Calculated properties

Formula	Symmetry	System	Theory	Remark	Result
Tm3Cu4Sn4	C2/m	(20-1) surface	r²SCAN	on (20−1), with the saddle 0.07 eV below the gas	dissociative adsorption barrier of gas-phase NH₃ (r2SCAN) 0.00 eV
CuScGe₂(001) surface	P4/nmm, #129	-	r²SCAN	on the Sc side of (001), nearest to Ge and Sc	dissociative adsorption barrier of gas-phase NH₃ (r2SCAN) 0.22 eV; r2SCAN activation energy for dissociation of adsorbed NH₃ 1.24 eV; ETS(NH₃ dissociation, r²SCAN) 0.22 eV
ThCuSb2	P4/nmm	(112) surface	r²SCAN	on (112), with the saddle 0.35 eV below the gas	dissociative adsorption barrier of gas-phase NH₃ (r2SCAN) 0.00 eV
Ga₂NiSc(010) surface	Cmcm, #63	-	r²SCAN	-	dissociative adsorption barrier of gas-phase NH₃ (r2SCAN) 0.00 eV; r2SCAN activation energy for dissociation of adsorbed NH₃ 0.97 eV; ETS(NH₃ dissociation, r²SCAN) -0.16 eV; Ead (intact NH₃, r2SCAN) -1.13 eV; NH₃ dissociated-state energy with the fragments next to each other (r2SCAN meta-GGA) -1.16 eV